Simulation summary

Within PBE0-D3(BJ)//ωB97X-D3(BJ), the gas-phase dissociative electron attachment e⁻ + IrCp(CO)(PMe3) → IrCp(CO)⁻ + PMe3 (remark: not checked against measurements) is found to have a thermochemical reaction threshold ΔE(0 K) of 1.63 eV.
Within r2SCAN-D4//ωB97X-D3(BJ), the gas-phase dissociative ionization e⁻ + Ge(O)Me2 → Ge(O)Me⁺ + CH3 + 2 e⁻ (remark: not checked against measurements) is found to have a thermochemical reaction threshold ΔE(0 K) of 10.71 eV.
dissociative ionization of gas-phase SiCl2Br2 by electron impact to give SiCl2Br⁺ + Br + 2e⁻ was studied in CCSD(T)//ωB97X-D3(BJ) (remark: not checked against measurements), where its thermochemical reaction threshold ΔE(0 K) equals 11.59 eV.
Within r2SCAN-D4//ωB97X-D3(BJ), the gas-phase dissociative ionization e⁻ + HSCH2CH2SH → HSCH2CH2S⁺ (rearranged) + H + 2 e⁻ (parent molecule: 1,2-ethanedithiol) (remark: not checked against measurements) is found to have a thermochemical reaction threshold ΔE(0 K) of 10.10 eV.
dissociative ionization of gas-phase ZnCl2(OH2) by electron impact to give ZnCl(OH2)⁺ + Cl + 2e⁻ was studied in r2SCAN-D4//ωB97X-D3(BJ) (remark: not checked against measurements), where its thermochemical reaction threshold ΔE(0 K) equals 11.40 eV.
Within r2SCAN-D4//ωB97X-D3(BJ), the gas-phase dissociative electron attachment e⁻ + GaMe2(OtBu) → GaMe(OtBu)⁻ + CH3 (remark: not checked against measurements) is found to have a thermochemical reaction threshold ΔE(0 K) of 1.54 eV.
Within PBE0-D3(BJ)//ωB97X-D3(BJ), the gas-phase ion-pair formation e⁻ + In(PH3) → In⁻ + PH3⁺ + e⁻ (remark: not checked against measurements; an atom's spin-orbit lowering may be too small) is found to have a thermochemical reaction threshold ΔE(0 K) of 9.51 eV.
Within PBE0-D3(BJ)//ωB97X-D3(BJ), the gas-phase dissociative electron attachment e⁻ + ZnCl(OPh) → ZnCl⁻ + OPh (remark: not checked against measurements) is found to have a thermochemical reaction threshold ΔE(0 K) of 0.69 eV.
Within PBE0-D3(BJ)//ωB97X-D3(BJ), the gas-phase dissociative ionization e⁻ + c-C3H6 → C3H5⁺ (SMILES [CH]1CC1) (rearranged) + H + 2 e⁻ (parent molecule: cyclopropane) is found to have a thermochemical reaction threshold ΔE(0 K) of 11.49 eV.
Within r2SCAN-D4//ωB97X-D3(BJ), the polar dissociation of an isolated InH2(OH) molecule to InH2⁺ and OH⁻ by electron impact (remark: not checked against measurements) is found to have a thermochemical reaction threshold ΔE(0 K) of 8.99 eV.
dissociative electron attachment to gas-phase CHFBrI yielding F⁻ and CHBrI was studied in r2SCAN-D4//ωB97X-D3(BJ) (remark: not checked against measurements), where its thermochemical reaction threshold ΔE(0 K) equals 1.11 eV.
the gas-phase dissociative electron attachment e⁻ + WO2Me → WO2 + CH3⁻ was studied in PBE0-D3(BJ)//ωB97X-D3(BJ) (remark: not checked against measurements), where its thermochemical reaction threshold ΔE(0 K) equals 3.51 eV.
the gas-phase dissociative ionization e⁻ + W(O)Me → WO⁺ + CH3 + 2 e⁻ was studied in PBE0-D3(BJ)//ωB97X-D3(BJ) (remark: not checked against measurements), where its thermochemical reaction threshold ΔE(0 K) equals 10.66 eV.
the gas-phase electron-impact dissociative ionization e + Al(NCO)2 → Al(NCO)⁺ + NCO + 2e was studied in ωB97M-V//ωB97X-D3(BJ) (remark: not checked against measurements), where its thermochemical reaction threshold ΔE(0 K) equals 12.21 eV.
the gas-phase dissociative ionization e⁻ + MoCl2(OMe) → MoCl(OMe)⁺ + Cl + 2 e⁻ was studied in ωB97M-V//ωB97X-D3(BJ) (remark: not checked against measurements), where its thermochemical reaction threshold ΔE(0 K) equals 11.67 eV.
Within B2GP-PLYP-D3(BJ)//ωB97X-D3(BJ), electron-impact ion-pair formation from gas-phase SbCl2Br giving SbCl2⁺ and Br⁻ (remark: not checked against measurements) is found to have a thermochemical reaction threshold ΔE(0 K) of 7.84 eV.